Computed values

Task: estimate the MACE-MPA-0 (machine-learned potential) result for Cs2PbSnI6 [#123].
Answer: E_f -1.13 eV/atom

Task: estimate the GGA-PBE result for zirconium(III) nitride [#194] (-0.5% biaxial strain in the (0001) plane).
Answer: strain perpendicular to the (0001) plane 0.228 %

Task: estimate the r²SCAN result for a two-dimensional structure of HfSSe (remark: doubtful: it includes the strain energy of another functional's geometry).
Answer: E_f -1.66 eV/atom

Q: What does EAM (force field) give for Fe2Co2PtNi [#38] (+2% biaxial strain in the (001) plane, other dimensions held)?
A: The strain-induced change in total energy is 11.48 meV atom⁻¹ and the mean in-plane normal stress in the tension-positive convention is 7.582 GPa.

Task: estimate the GGA-PBE result for TiNbO4 [Cmmm] (+1% uniaxial strain along [001]).
Answer: longest O bond length in the first coordination shell 2.044 Å and average lateral strain -0.325 %

Q: What does GGA-PBE give for chalcopyrite copper aluminium ditelluride (+2.4% uniaxial strain along [110]) (remark: without LO-TO splitting)?
A: The ω_max(Γ) is 302 cm⁻¹.

Task: estimate the LDA result for lithium metathiogermanate [#9] (+2.25% shear strain between [001] and [010]).
Answer: conduction-band effective mass 0.52 mₑ

Q: What does rev-vdW-DF2 give for TiMo7 [#12]?
A: The calculated Eg is 0.00 eV.

Task: estimate the r²SCAN result for W3Ta5 [#35].
Answer: atomic volume 17.2 Å³/atom

Task: estimate the GGA-PBE result for Sc2YAl3O9 [Cmmm] (at 6 GPa).
Answer: atomic volume 9.7 Å³/atom

Q: What does rev-vdW-DF2 give for AlB5N6 [#38] (at 4.5 GPa)?
A: The lattice parameter a is 6.068 Å, the b lattice parameter is 2.580 Å, the c lattice constant is 13.71 Å, the calculated density is 2.554 g/cc, the avg. NN distance rNN is 1.470 Å and the d_min(N–first shell) is 1.372 Å.

Task: estimate the r²SCAN result for willemite-II trisilicon tetranitride [#220] (+3% biaxial strain in the (111) plane, other dimensions held).
Answer: calculated Eg 4.13 eV
In the lab, unstrained Si3N4 (amorphous) shows a band gap of 5.0 eV (approximate value).

Q: What does GGA-PBE give for HfTa3C4 [Pm-3m]?
A: The incompressibility is 305 GPa.

Q: What does GGA-PBEsol give for FeB2N3 [R32] (no spin)?
A: The lattice parameter a is 4.469 Å, the c lattice constant is 18.27 Å, the calculated density is 3.766 g/cc and the avg. NN distance rNN is 1.510 Å.

Task: estimate the LDA result for Al2SeS [R3m] (on the lattice of Ga2SeS).
Answer: conduction-band effective mass 0.39 mₑ

Task: estimate the GGA-PBEsol result for CdS [P63mc] (on the lattice of CdSe).
Answer: calculated lowest direct bandgap 0.798 eV
As measured, unstrained CdS (wurtzite, P63mc) has a band gap of 2.42 eV (at Γ).

Q: What does LAK give for Ti3VO8 [#115] (at 7.5 GPa)?
A: The calculated Eg is 0.00 eV.

Q: What does PET-OMat-S (machine-learned potential) give for In3AlSb2Bi2 [Cm]?
A: The atomic volume is 36.6 Å³/atom.

Q: What does r²SCAN give for MnAl2B6 [#166] (remark: doubtful)?
A: The atomic volume is 8.4 Å³/atom.

Q: What does GGA-PBEsol give for BaCaTi2O6 [#38]?
A: The conduction-band effective mass is 0.78 mₑ.

Q: What does r2SCAN+rVV10 give for Co2Pd3Si10 [#139] (on the lattice of Co2Ni3Si10)?
A: The electronic density of states near the Fermi level (within about 0.4 eV) is 0.148 states/eV per atom.

Q: What does GW (G₀W₀@PBE) give for BaMgSeTe [R3m]?
A: The calculated lowest direct bandgap is 2.671 eV.

Q: What does GGA-PBE give for SiGe [#194]?
A: The mean Fermi velocity ⟨vF⟩ is 11.78 10⁵ m/s and the relative total energy (Pm phase taken as zero) is 320.2 meV atom⁻¹.

Q: What does r²SCAN give for BaSrZr2O6 [#38]?
A: The calculated Eg is 3.81 eV.

Q: What does GGA-PBEsol give for Cs3BiSbBr9 [#156]?
A: The calculated Eg is 2.05 eV.

Task: estimate the PBE+U result for PbMnF5 [#15].
Answer: lattice parameter a 9.538 Å, b lattice parameter 6.728 Å, c lattice constant 8.351 Å and β (conventional cell) 116.0 deg

Task: estimate the GGA-PBEsol result for Ti3NbN4 [#123].
Answer: electronic density of states near the Fermi level (within about 0.2 eV) 0.426 states/eV per atom

Task: estimate the LDA result for MgCdSnGeO6 [#146] (+2% uniaxial strain along [1-100]).
Answer: conduction-band effective mass 0.23 mₑ

Q: What does PET-MAD-S 1.6+D3(BJ) (machine-learned potential) give for LiCuZrS3 [Cmcm]?
A: The atomic volume is 17.8 Å³/atom.

Task: estimate the GGA-PBE result for YAu4Al8 [#139] (on the lattice of YCu4Al8).
Answer: avg. NN distance rNN 2.604 Å and mean bond length between the Au site and its 10 nearest neighbours 2.627 Å

Q: What does GGA-PBEsol give for NaNbN2 [#166] (+3% biaxial strain in the (0001) plane)?
A: The atomic volume is 12.3 Å³/atom.

Task: estimate the GGA-PBE result for a two-dimensional structure of ZrPtS2Se2 (+3% uniaxial strain in its plane, at right angles to a shortest lattice vector).
Answer: in-plane strain perpendicular to the loading direction -0.490 %